optB88-vdW run on wurtzite GaP, (11-20) slab, thickness t = 15.3 Å (remark: doubtful: it includes the strain energy of another functional's geometry) finished: specific surface energy = 0.9 J m⁻² [measured: GaP (zinc-blende, F-43m): surface energy 1.9 J/m² ((110) face)]
PBE+D3(BJ) run on TiPt2S2Se4 in P3m1, neutral selenium-on-platinum antisite (Se_{Pt}) (next to 3 S and 3 Se), 36-atom simulation cell finished: average outward breathing displacement of the defect's nearest neighbours = 0.124 Å, maximum host-atom displacement = 0.153 Å
DFT-HSE06 run on ordered Hf0.25Zr0.25Ti0.5O2 in Cm, vanadium substituting for titanium (site 1 of 2), substitution level 1/6 finished: computed energy gap between occupied and unoccupied states = 3.018 eV, total magnetic moment per cell = 1 μB, max. atomic spin moment m_s = 0.770 μB
DFT-r2SCAN run on ordered Sn0.25Si0.75 in C2/m, bismuth substituting for tin (Bi_{Sn}), substitution level 1/8 (remark: doubtful: it includes the strain energy of another functional's geometry) finished: substitution energy E_sub = 0.9 eV